Within the RPA on the bulk modulus (on r2SCAN's orbitals), CuAu-ordered Ga2AsP (P-4m2) is found to have a bulk modulus by the RPA of 83 GPa.